* initially clean Si(111)-(2×2) adatom–rest-atom surface after adsorption of 10.4 H atoms per nm², 1.53 nm² cell: HSE06//r²SCAN+rVV10 (remark: a rebuilt layer, which a real surface needn't reach; r2SCAN+rVV10 missed its lab check on level shifts) vacuum level offset between the modified and unmodified surfaces (modified minus unmodified), referenced to the bulk-like region of the slab -0.18 eV
* amorphous 4:2:3 indium-gallium-zinc oxide, Zn atom (bonded to 3 O; to 4 O without the defect; 1.73 Å from the defect) at an O vacancy holding one H (charge -1; as H on metal; the missing O was bonded to 2 In and 2 Ga; nearest metals In at 1.5 Å, Zn at 1.7 Å, In at 2.3 Å, Ga at 2.8 Å and Ga at 3.7 Å): DFT (r2SCAN) (remark: such values missed their lab check; a learned potential made the glass; metals trap two of the electrons, and in HSE06 such forms are almost never as stable as charge +1; the sign means little, as η is near 1) nuclear quadrupole coupling constant C_Q of ⁶⁷Zn 20.0 MHz, EFG asymmetry parameter η 0.97
* monoclinic hafnium oxide (space group P21/c), Sn on the Hf site, charge +1, spin 1/2, about C1 symmetry, nucleus: Hf with 7 O at 2.04 to 2.24 Å, 2.24 Å from the atom with the most spin: DD-PBE0 on HSE06 geometries (remark: the isotropic part lacks core polarization) ¹⁷⁷Hf Fermi contact hyperfine interaction -13.9 MHz, axial hyperfine constant b of hafnium-177 with A∥ = a + 2b -0.69 MHz
* diffusion of the interstitial H along the Σ3 (111)[1-10] symmetric tilt grain boundary in CsCl-type IrAl: RPBE (remark: not checked against measurements) ΔE_seg (reference: same defect in bulk IrAl, negative = segregation favored) -1.42 eV
* aqueous SiF3-OB(OH)3⁻, before any attack on the bond shown by the dash: B3LYP-D4/C-PCM (remark: continuum solvation is poor at so high a charge) length of the Si–O bond to the leaving group 1.568 Å
* oxygen-assisted abstraction NH3* + O* → NH2* + OH* on Ru(0001) precovered with 7.9 O per nm², 1.02 nm² cell: harmonic transition-state theory on optB88-vdW//rev-vdW-DF2 (remark: the same calculation in rev-vdW-DF2 missed its lab check on clean surfaces' barriers; no saddle was found on the path) lg(k_rev/s⁻¹) at 300 °C, site-normalised, unit coverages 10.9
* tetragonal PbTiO3(001) thin film (space group P4mm) with platinum (001) top and bottom electrodes shorted together, 9 cation planes thick, ending in PbO, fcc Pt strained to fit the film, abrupt single-domain model, at the interface that the polarization points toward: r²SCAN+rVV10 (remark: not checked against measurements) areal density of Pb(film)–Pt(electrode) contacts 6.6 per nm², shortest Pb(film)–Pt(electrode) distance 2.67 Å, average Pb–Pt contact length (Pb in the film, Pt in the electrode) 2.67 Å
* Hf(NEt2)4 adsorbed on dried amorphous SiO2, with strained, exposed Si and 1.4 free OH per nm², coverage 0.34 per nm², intact: r²SCAN+rVV10 (remark: one small patch, and a learned potential made the glass; the surface is metastable, as it has a lower form; at best metastable, as a reacted form is lower in r2SCAN+rVV10) surface preparation energy (distortion to the adsorption geometry) 1.83 eV, adsorbate preparation energy 1.57 eV, interaction energy of the strained adsorbate and surface in the distortion/interaction analysis -5.04 eV, adsorption energy contribution from nonlocal vdW correlation -0.90 eV